Task: estimate the r2SCAN molecular dynamics result for the recoil ejection of SiCl2 from the surface of bare p(2×2) buckled-dimer (100) surface of silicon modified by adding 8.5 chlorine atoms per square nanometer (recoil: 6.226 eV to whole SiCl2, direction: outward normal, Si-Si bonds to surface: 2, depth of group's Si below highest atom: 3.57 Å, cell: 1.18 nm², temperature: 0 K, one trajectory).
Answer: kinetic energy of the SiCl2 along the normal (at 15.65 fs) 5.29 eV, kinetic energy of the SiCl2 along the normal (at 32.38 fs) 3.63 eV, kinetic energy of the SiCl2 along the normal (at 56.02 fs) 1.74 eV, kinetic energy of the SiCl2 along the normal (at 91.79 fs) 0.26 eV, kinetic energy of the SiCl2 along the normal (at 203.08 fs) 0.12 eV and kinetic energy of the SiCl2 along the normal (at 310.4 fs) 0.12 eV